First-principles data

Within DFT-HSE06, stannite-type SnCdCu$_{2}$Te$_{4}$ (remark: doubtful) is found to have a computed widest gap near the Fermi level of 0.749 eV.
Ta$_{8}$W intermetallic [I4/mmm] was studied in DFT-HSE06, where its density of states within about 0.2 eV of the Fermi level equals 0.936 states/eV per atom.
Ti$_{4}$TaRu$_{3}$Cu$_{2}$ intermetallic [R3m] was studied in DFT-HSE06 (remark: doubtful: it includes the strain energy of another functional's geometry), where its energy of formation equals -0.51 eV/atom.
A (110) film of RuPt$_{3}$ intermetallic (about 10 Å thick ({100} on the underlying cubic axes), with Ni for the outermost Pt) was studied in DFT-PBEsol, where its density of states within about 0.2 eV of the Fermi level equals 1.470 states/eV per atom, its spin polarisation near the Fermi level equals -1.43 % and its largest spin moment on one atom equals 0.561 μB.
Cd at the In position (site 2 of 4) in AuInSn intermetallic [Cm] (1 in 12) was studied in TM, where its density of states within about 0.4 eV of the Fermi level equals 0.376 states/eV per atom.
Within DFT-r2SCAN, a (11-20)-oriented Al$_{2}$In$_{3}$N$_{2}$P$_{3}$ surface [R3m] (5.7 Å film) is found to have an electron affinity of 4.47 eV.
Within SOGGA11, Si at the Al position in copper aluminate [I4$_{1}$/amd] (1 in 8) (remark: doubtful: it includes the strain energy of another functional's geometry) is found to have a substitution energy of -0.16 eV.
a (101)-oriented ordered Ta$_{2}$Ge$_{0.5}$Si$_{0.5}$ surface [P4/mcc] (3.9 Å film) was studied in DFT-HSE06, where its work function equals 4.27 eV.